We ran optB88-vdW//rev-vdW-DF2 on the surface reaction acac(ads) + O(ads) → CH3C(O)CHC(CH2)O(ads) + OH(ads) on Ru(0001) (acac: acetylacetonate) (remark: not checked against measurements) and found that its reaction energy (each species adsorbed separately) is 0.24 eV.
We ran BEEF-vdW on rescaled rev-vdW-DF2 geometries on Ni substituting for one Co atom 4.0 Å beneath the (0001) surface of ferromagnetic Co (remark: the same calculation in rev-vdW-DF2 missed its lab check on pure metals) and found that its substitution energy (Ni taken from ferromagnetic solid Ni, Co returned to ferromagnetic solid Co) is -0.03 eV.
When gaseous LaMe2⁺ (singlet, cation of: dimethyllanthanum) is calculated with ωB97X-D3(BJ), the La-C distance (center to ligand) is 2.405 Å and the C-La-C angle is 105 degrees.
When the removal of one surface atom as HfCl4(g) on amorphous HfO2 with an initial OH coverage of 6.7 nm⁻², after substitution of 3.3 OH/nm² by Cl (surface area of 1.20 nm² per cell) is calculated with rev-vdW-DF2//r²SCAN+rVV10 (remark: not checked against measurements; a rebuilt layer, which a real surface needn't reach; an upper bound; one patch of a glass that a learned potential made), the removal energy (at the easiest site found, with any ligands taken from the surface) is 6.73 eV.
We ran r²SCAN + Landauer transport on the (21-32) boundary between twin-related grains of AlB2-type TiB2 (remark: this method missed its lab check on pure metals' clean boundaries) and found that its specific resistance is 3.19 fΩ m², its mean electron reflection probability is 51.8 % and its Landauer conductance per area is 0.1621 ×10¹⁵ S/m².
We ran r²SCAN+rVV10 on the etch step (*Ge)3GeH + HBr(g) → (*Ge)3GeBr + H2(g) (HBr replacing H) on hydrogen-terminated germanium (111) with one Ge-H bond per top-layer atom (simulation cell of 1.25 nm²) (remark: its k-points omit Γ, so the gap may be too wide) and found that its lowest unoccupied level of the slab (after the step, with any gaseous product gone, relative to vacuum) is -3.49 eV.
When a single O adatom on Ni(111) is calculated with transition-state theory on RPBE (remark: the same calculation in r2SCAN+rVV10 missed its lab check on barriers), the rate per path of hopping in the easiest direction (25 °C) is 33000 s⁻¹, the rate per path of hopping in the easiest direction (100 °C) is 1.6e+06 s⁻¹, the rate per path of hopping in the easiest direction (250 °C) is 1.4e+08 s⁻¹ and the rate per path of hopping in the easiest direction (400 °C) is 1.6e+09 s⁻¹.
When the Pt-F pair (Pt_Si–F_i) in diamond cubic Si (charge 0, C1 but nearly Cs symmetry, local vibrational mode: the only one, mainly a stretch of Si-F) is calculated with DFT-r2SCAN, the harmonic wavenumber is 572 cm-1, the harmonic wavenumber (64-site cell, one k-point) is 587 cm-1 and the harmonic wavenumber (³⁰Si in place of ²⁸Si at a Si 1.72 Å from the defect's F) is 567 cm-1.